Simulation summary

an adlayer of NiCp on Al/Ni-terminated NiAl(110), 1.64 nm² cell by optB88-vdW//rev-vdW-DF2 (remark: not checked against measurements) => average formation energy per adsorbate with respect to solid Ni, CH4 gas and H2 gas, 0.6 adsorbates/nm² 4.95 eV, average formation energy per adsorbate with respect to solid Ni, CH4 gas and H2 gas, 1.2 adsorbates/nm² 4.96 eV, average formation energy per adsorbate with respect to solid Ni, CH4 gas and H2 gas, 1.8 adsorbates/nm² 4.97 eV, average formation energy per adsorbate with respect to solid Ni, CH4 gas and H2 gas, 2.4 adsorbates/nm² 4.97 eV, average formation energy per adsorbate with respect to solid Ni, CH4 gas and H2 gas, 3.0 adsorbates/nm² 5.10 eV, average formation energy per adsorbate with respect to solid Ni, CH4 gas and H2 gas, 3.7 adsorbates/nm² 5.28 eV